With r²SCAN+rVV10, we obtain for a surface O atom (bonded to 3 Al, and to Hf of the adsorbate; 1.3 Å below the adsorbate-free surface's top heavy atom) beside the adsorbed product of the step O-H* + HfCl4 → O-HfCl3* + HCl on hydroxylated (1-102)-oriented α-Al$_{2}$O$_{3}$ slab with 4.1 singly coordinated and 4.1 bridging OH groups per nm² (coverage 0.82 × 10¹⁴ cm⁻²) (remark: the product may have lower forms) a shortest O–Al bond of 1.87 Å, a max. O-Al bond distance of 1.96 Å and an oxygen–hafnium bond distance to the adsorbate of 2.06 Å.